Calculated properties

(010) Zn2CdMgTe4 surface (Cm), 9.0 Å thick film by GGA-PBE => EA 3.63 eV